Simulation summary

r2SCAN gives Ba2AlNbO6 (Fm-3m) a shear modulus of 105 GPa and a Young's modulus E of 262 GPa. r2SCAN+rVV10 predicts that BeZn7Te8 (F-43m, no. 216) has a shear modulus of 27 GPa and a Young's modulus E of 68 GPa. r2SCAN predicts that OsCoGd2B4 (P2_1/m, no. 11) has a shear modulus of 111 GPa and a Young's modulus E of 274 GPa. r2SCAN gives Ga2FeMn5 (P-4m2, no. 115) a shear modulus of 57 GPa and a Young's modulus E of 145 GPa. r2SCAN predicts that AlCuGeSe4 (I-4, no. 82) has a shear modulus of 28 GPa and a Young's modulus E of 70 GPa. r2SCAN gives BiHf4S3 (P-6m2) a shear modulus of 62 GPa and a Young's modulus E of 162 GPa. r2SCAN predicts that Hf3MgN4 (Pm-3m, no. 221) has a shear modulus of 191 GPa and a Young's modulus E of 461 GPa. r2SCAN gives NaSiC2 (F-43m, no. 216) a shear modulus of 30 GPa and a Young's modulus E of 79 GPa. r2SCAN+rVV10 predicts that InSn4Sb7 (P-3m1) has a shear modulus of 25 GPa and a Young's modulus E of 63 GPa. r2SCAN+rVV10 predicts that SnCl3 (R-3c, no. 167) has a shear modulus of 12 GPa and a Young's modulus E of 29 GPa. r2SCAN predicts that MgHfAgB3 (P-3m1) has a shear modulus of 97 GPa and a Young's modulus E of 236 GPa. r2SCAN+rVV10 gives VKCl6 (R-3, no. 148) a shear modulus of 9 GPa and a Young's modulus E of 24 GPa.